formula, symmetry, case, method, result, experimental value
Na2BrCl5, R-3m, -, r2SCAN+rVV10, enthalpy of formation -1.00 eV/atom, -
Y5Si3, P63/mcm, -, r2SCAN+rVV10, majority-minus-minority spin polarisation of the current 0.0 %; root-mean-square band velocity at EF 2.28 10⁵ m/s; minimum plasma frequency over all directions 1.67 eV; resistivity × mean free path (ρλ) 42.7 10⁻¹⁶ Ω m²; ρ0λ along the optimal transport axis 35.3 10⁻¹⁶ Ω m²; product of bulk resistivity and mean free path along the least favourable axis 47.8 10⁻¹⁶ Ω m², -
calcium cadmium arsenide (CaCd2As2), "P-3m1, No. 164", temperature: 300, r2SCAN+rVV10, "lattice thermal conductivity along the most conductive direction at 300 K (BTE, r2SCAN) 2.93 W/(m·K); lowest principal lattice thermal conductivity at 300 K from the phonon Boltzmann equation with r2SCAN force constants 2.40 W/(m·K); lattice thermal conductivity anisotropy ratio κ_max/κ_min at 300 K (BTE, r2SCAN) 1.22; lattice contribution to the thermal conductivity at 300 K (directional average, single isotope per element, r2SCAN + BTE) 2.77 W/(m·K); r2SCAN Boltzmann-equation mean phonon linewidth relative to frequency at 300 K 3.5 %; mean free path above which phonons carry half of the heat at 300 K (Boltzmann transport, r²SCAN) 47.2 nm", -
intermetallic RbAu, "Pm-3m, No. 221", -, r2SCAN+rVV10, net magnetic moment μ 0.00 μB/atom, -
magnesium beryllium boride (MgBeB4), "Cmmm, No. 65", -, time-dependent LDA, main peak position of the TDDFT energy-loss function 21.3 eV, -
cesium palladium chloride (Cs2PdCl4), "P4/mmm, No. 123", -, "r2SCAN, of the electrons alone, at long wavelengths", double refraction 0.111; index of refraction 1.615, Cs2PdCl4 (phase not stated): refractive index 1.556 (least principal value)
strontium phosphide (SrP), "P-62m, No. 189", -, r2SCAN meta-GGA, crystal density 3.46 g/cm3; formation energy with respect to competing phases -26 meV/atom; E_coh per atom 3.84 eV/atom, -
WSb2O6, Pc, "gap: HSE06, wavelength: 1310, thickness: 500", "an independent-particle absorption spectrum (r2SCAN, shifted to HSE06's gap)", constringence 14.1, -